Calculated properties

Q: What does r2SCAN+rVV10 give for ClEuF₆P [R3m]?
A: The crystal density is 4.01 g/cc, the decomposition energy ΔEd (compound minus competing phases) is 39 meV per atom and the cohesive energy of the solid is 4.47 eV atom⁻¹.

Q: What does r2SCAN+rVV10 give for AuCsS₂Te [C2/c]?
A: The crystal density is 5.54 g/cc, the decomposition energy ΔEd (compound minus competing phases) is 27 meV per atom and the cohesive energy of the solid is 3.21 eV atom⁻¹.

Q: What does PBE give for GaIn₅Mg₂ [P4/mmm]?
A: The crystal density is 5.86 g/cc, the decomposition energy ΔEd (compound minus competing phases) is 29 meV per atom, the cohesive energy of the solid is 2.18 eV atom⁻¹ and the density of states at the Fermi level is 0.44 per eV per atom.

Task: estimate the r²SCAN result for Ta3Nb2S2 [I4/mmm].
Answer: crystal density 10.82 g/cc, cohesive energy of the solid 6.76 eV atom⁻¹ and density of states at the Fermi level 0.442 per eV per atom

Task: estimate the rev-vdW-DF2 result for KMoO₃ [Pm-3m].
Answer: crystal density 5.02 g/cc and density of states at the Fermi level 0.222 per eV per atom

Task: estimate the r2SCAN+D4 result for MoNbO₄ [C2/m].
Answer: crystal density 6.17 g/cc and decomposition energy ΔEd (compound minus competing phases) 37 meV per atom

Q: What does r2SCAN+rVV10 give for I₂O₂W [Pnma]?
A: The crystal density is 6.36 g/cc, the decomposition energy ΔEd (compound minus competing phases) is -29 meV per atom, the cohesive energy of the solid is 4.75 eV atom⁻¹ and the density of states at the Fermi level is 0.07 per eV per atom.
In the lab, I2O2W (phase not stated) shows a density of 6.39 g/cm³.

Q: What does PBE give for MnO₄V [P-1]?
A: The crystal density is 4.59 g/cc, the decomposition energy ΔEd (compound minus competing phases) is 41 meV per atom and the cohesive energy of the solid is 5.65 eV atom⁻¹.

Q: What does r2SCAN+rVV10 give for AgSbSnTe₃ [Imm2]?
A: The crystal density is 6.97 g/cc, the decomposition energy ΔEd (compound minus competing phases) is 22 meV per atom, the cohesive energy of the solid is 2.98 eV atom⁻¹ and the density of states at the Fermi level is 0.10 per eV per atom.

Task: estimate the r²SCAN result for F₂Rb [I4/mmm].
Answer: crystal density 3.55 g/cc, decomposition energy ΔEd (compound minus competing phases) -43 meV per atom and cohesive energy of the solid 2.87 eV atom⁻¹

Task: estimate the PBE result for Cr₂S₁₅ [R3].
Answer: crystal density 2.12 g/cc, decomposition energy ΔEd (compound minus competing phases) 74 meV per atom and cohesive energy of the solid 3.35 eV atom⁻¹

Task: estimate the r²SCAN result for Ba2NiOsO6 [Fm-3m].
Answer: crystal density 7.93 g/cc, decomposition energy ΔEd (compound minus competing phases) -31 meV per atom, cohesive energy of the solid 5.45 eV atom⁻¹ and density of states at the Fermi level 0.62 per eV per atom

Task: estimate the r²SCAN result for CaIn2Sn [P4/mmm].
Answer: crystal density 6.19 g/cc, decomposition energy ΔEd (compound minus competing phases) 39 meV per atom, cohesive energy of the solid 2.94 eV atom⁻¹ and density of states at the Fermi level 0.44 per eV per atom

Q: What does r2SCAN+rVV10 give for AlNaTe₂ [P-4m2]?
A: The crystal density is 3.76 g/cc and the cohesive energy of the solid is 3.21 eV atom⁻¹.

Task: estimate the r2SCAN+D4 result for NbBr5 [C2/m].
Answer: crystal density 4.29 g/cc and decomposition energy ΔEd (compound minus competing phases) -108 meV per atom
In the lab, NbBr5 (phase not stated) shows a density of 4.36 g/cm³.

Q: What does r²SCAN give for La₂MoO₆Sc [P2₁/c]?
A: The crystal density is 6.42 g/cc and the cohesive energy of the solid is 6.77 eV atom⁻¹.

Task: estimate the r²SCAN result for BeCFSc [P-3m1].
Answer: crystal density 3.24 g/cc, decomposition energy ΔEd (compound minus competing phases) -8 meV per atom and cohesive energy of the solid 5.88 eV atom⁻¹

Task: estimate the r²SCAN result for NNaSn [P6₃mc].
Answer: crystal density 4.95 g/cc, decomposition energy ΔEd (compound minus competing phases) 1 meV per atom and cohesive energy of the solid 3.22 eV atom⁻¹

Task: estimate the r²SCAN result for As₂Pa [P4/nmm].
Answer: crystal density 9.65 g/cc, decomposition energy ΔEd (compound minus competing phases) -143 meV per atom, cohesive energy of the solid 5.10 eV atom⁻¹ and density of states at the Fermi level 0.61 per eV per atom

Q: What does PBE give for Ag₂CoF₆Ni [P2₁/c]?
A: The crystal density is 5.77 g/cc, the decomposition energy ΔEd (compound minus competing phases) is 21 meV per atom and the cohesive energy of the solid is 3.58 eV atom⁻¹.

Q: What does r²SCAN give for Zr10Fe10Si10H9 [P-4]?
A: The crystal density is 6.06 g/cc, the decomposition energy ΔEd (compound minus competing phases) is -2 meV per atom, the cohesive energy of the solid is 4.99 eV atom⁻¹ and the density of states at the Fermi level is 0.25 per eV per atom.

Q: What does r2SCAN+rVV10 give for PaSe₄Ti [P2/m]?
A: The crystal density is 6.20 g/cc, the decomposition energy ΔEd (compound minus competing phases) is 68 meV per atom and the cohesive energy of the solid is 5.17 eV atom⁻¹.

Q: What does r²SCAN give for M-O₄TaYb?
A: The crystal density is 9.74 g/cc, the decomposition energy ΔEd (compound minus competing phases) is -55 meV per atom and the cohesive energy of the solid is 6.92 eV atom⁻¹.

Task: estimate the r2SCAN+rVV10 result for InO(OH) [P213].
Answer: crystal density 6.50 g/cc, decomposition energy ΔEd (compound minus competing phases) 29 meV per atom and cohesive energy of the solid 4.27 eV atom⁻¹
When InO(OH) (Pmn21) is measured, the density is 6.25 g/cm³ (X-ray density).

Task: estimate the r²SCAN result for O₄SSr [I4₁/a].
Answer: crystal density 3.98 g/cc, decomposition energy ΔEd (compound minus competing phases) 36 meV per atom and cohesive energy of the solid 5.07 eV atom⁻¹
Experimentally, O4SSr (Pnma) has a density of 3.96 g/cm³ (288 to 298 K).

Q: What does r2SCAN+U give for CrO₆V₂ [Pc]?
A: The crystal density is 4.94 g/cc and the decomposition energy ΔEd (compound minus competing phases) is 527 meV per atom.

Q: What does PBE give for CuFePd [Imm2]?
A: The crystal density is 9.45 g/cc, the decomposition energy ΔEd (compound minus competing phases) is 45 meV per atom, the cohesive energy of the solid is 4.08 eV atom⁻¹ and the density of states at the Fermi level is 0.55 per eV per atom.

Task: estimate the r2SCAN+rVV10 result for AgKPo [Pnma].
Answer: crystal density 6.47 g/cc and cohesive energy of the solid 2.77 eV atom⁻¹

Task: estimate the r²SCAN result for Li₄S₇Ta₂ [Cm].
Answer: crystal density 4.13 g/cc, decomposition energy ΔEd (compound minus competing phases) 35 meV per atom, cohesive energy of the solid 4.56 eV atom⁻¹ and density of states at the Fermi level 0.15 per eV per atom

Task: estimate the PBE result for InPdTi [P6₃/mmc].
Answer: crystal density 8.45 g/cc, decomposition energy ΔEd (compound minus competing phases) 3 meV per atom, cohesive energy of the solid 4.21 eV atom⁻¹ and density of states at the Fermi level 0.78 per eV per atom

Task: estimate the r2SCAN+rVV10 result for KLa3GeS3 [R3m].
Answer: crystal density 4.53 g/cc, decomposition energy ΔEd (compound minus competing phases) 61 meV per atom and cohesive energy of the solid 5.28 eV atom⁻¹

Task: estimate the r²SCAN result for LuCo2Be3 [P6/mmm].
Answer: crystal density 7.62 g/cc, cohesive energy of the solid 4.38 eV atom⁻¹ and density of states at the Fermi level 0.56 per eV per atom